Crystal	Symmetry	System	Method	Remark	Result
MgMo4Ir5(110) surface	P4/mmm	7.8 Å thick layer	HSE06	-	work function 4.69 eV
Nb5W4Al	P4/mmm	-	PBEsol	-	density of states within about 0.2 eV of the Fermi energy 0.475 states/eV per atom; GH 86.63 GPa; VRH Young's modulus 230.1 GPa; C11 362.7 GPa; C12 164.1 GPa; C13 153.5 GPa
Pd5Se2	P-1	iodine dopant on a selenium site, 1-in-8 replacement	PET-MAD-S 1.6 (machine-learned potential)	-	substitutional energy 1.10 eV
BaFeSi3	-	(100) film, about 8 Å thick (on the ordered crystal's own axes), with Ni for the outermost Fe	vdW-DF-cx	-	density of states within about 0.2 eV of the Fermi energy 0.612 states/eV per atom
Ag4InBi	F-43m	-	N12-SX	-	computed gap between the highest occupied and lowest unoccupied levels 0.000 eV
K2Cd2F2BrCl3	Pm	-	PBEsol	-	me* 0.47 m0
CaMgTaN3(100) surface	P2_1/m	11.5 Å thick layer	vdW-DF2	-	CBM depth below vacuum 2.03 eV
B2 IrAl	Pm-3m	lithium dopant on an iridium site, 1-in-16 replacement	PBEsol	-	substitutional energy 0.70 eV
Hf3Rh2In3	P-62m	platinum dopant on a rhodium site, 1-in-6 replacement	r2SCAN	-	substitutional energy -0.43 eV
BaCuAs	P6_3/mmc	neutral interstitial fluorine, 24-atom supercell	r2SCAN	-	density of states within about 0.4 eV of the Fermi energy 0.186 states/eV per atom
AuCu2Zn	Pmm2	indium dopant on a zinc site, 1-in-8 replacement	r2SCAN	-	cell length a 2.807 angstrom; unit-cell edge length b 3.526 angstrom; length of lattice vector c 5.582 angstrom; mean distance between the dopant and its 12 nearest neighbours 2.775 angstrom; lattice volume change on a per-atom basis 1.822 %
VGe	P2_13	-	rMS-RPBEl	-	density of states within about 0.2 eV of the Fermi energy 0.511 states/eV per atom
Cu3Ga3Se2Te4	Cc	neutral Ga vacancy (next to 3 Se and 1 Te), 24-atom cell, from the pure elements	r2SCAN+rVV10	-	formation energy 2.16 eV
CaTiNbIr2	I-4m2	neutral niobium vacancy defect, 25-atom supercell	v2-sregTM	-	density of states within about 0.4 eV of the Fermi energy 0.711 states/eV per atom
Ga5As4Sb	I-4m2	-	SevenNet-0 (machine-learned potential)	-	C44 25.73 GPa; Poisson's ratio (Voigt–Reuss–Hill average) 0.314; theoretical Vickers hardness (Hv, empirical model) 3.368 GPa; polycrystalline P-wave velocity 3.999 km/s; transverse acoustic velocity vT in polycrystalline form 2.084 km/s; Debye temperature from elastic wave velocities 237.7 K
Au9Sn(100) surface	C2/m	9.3 Å thick layer	PBEsol	-	avg. NN distance rNN 2.771 angstrom; z_max − z_min of the slab's atomic positions 7.938 angstrom; shortest nearest-neighbor distance 2.727 angstrom
Ti5Si3	P63/mcm	Na substituting for Si, 1 in 12	r2SCAN	-	cell length a 7.487 angstrom; length of lattice vector c 5.145 angstrom; mean distance between the dopant and its 11 nearest neighbours 2.817 angstrom; lattice volume change on a per-atom basis 1.825 %
Rb5RhSeO2	P4/mmm	-	BLYP	-	largest local magnetic moment (spin contribution) 1.282 Bohr magnetons
Li2In2STe3	C2	neutral indium vacancy defect, 32-site supercell, all Δμ = 0 relative to the elemental phases	r2SCAN+D3(BJ)	doubtful: it includes the strain energy of another functional's geometry	formation energy 3.74 eV
LaScNi4	F-43m	Ta substituting for Sc, 1 in 4	r2SCAN+rVV10	-	density of states within about 0.4 eV of the Fermi energy 0.757 states/eV per atom
CdInSbS(11-20) surface	R3m	4.4 Å thick layer	HSE06	-	valence band maximum below the vacuum level 5.78 eV
rhombohedral Bi	R-3m	-	PBEsol	doubtful	density of states within about 0.4 eV of the Fermi energy 0.250 states/eV per atom
L11-ordered AuCu(10-10) surface	-	12.2 Å thick layer	PBEsol	-	density of states within about 0.2 eV of the Fermi energy 0.307 states/eV per atom
Mg4La2IrRh	Amm2	(010) surface, 6.2 Å film	r2SCAN+SOC	-	density of states within about 0.2 eV of the Fermi energy 0.640 states/eV per atom
Zr5Mo(110) surface	P4/mmm	4.7 Å thick layer	r2SCAN+SOC	-	density of states within about 0.2 eV of the Fermi energy 1.250 states/eV per atom
IrPdNi2Si2	P4mm	neutral palladium-on-silicon antisite (next to 1 Ir, 4 Ni and 4 Pd), 24-atom supercell	r2SCAN	-	average nearest-neighbor outward relaxation at the defect site 0.117 angstrom; maximum host-atom displacement 0.258 angstrom
K2SiAs2	Ibam	-	r2SCAN	-	GH 12.13 GPa; VRH Young's modulus 31.09 GPa; Poisson's ratio (Voigt–Reuss–Hill average) 0.281; polycrystalline P-wave velocity 3.728 km/s; transverse acoustic velocity vT in polycrystalline form 2.057 km/s; Debye temperature from elastic wave velocities 220.4 K
CsRb2YI6	R3	neutral Cs-on-Rb antisite (site 2 of 2), 30-atom cell, from the pure elements	HSE06	doubtful: it includes the strain energy of another functional's geometry	formation energy -0.13 eV
CaPt2(10-10) surface	P6_3/mmc	13.9 Å thick layer	SevenNet-l3i5 (machine-learned potential)	-	γ_surf 0.99 J/m^2
Zr5Sn3N	P6_3/mcm	-	PBEsol	-	density of states within about 0.4 eV of the Fermi energy 0.536 states/eV per atom
In5AlN4As2	P3m1	neutral arsenic vacancy defect (next to 4 In), 36-site supercell, all Δμ = 0 relative to the elemental phases	r2SCAN+D4	-	formation energy -0.92 eV
BaCaZnTe3	Cmcm	neutral tellurium vacancy defect (6-fold site), 36-site supercell, all Δμ = 0 relative to the elemental phases	PBEsol	-	formation energy 2.89 eV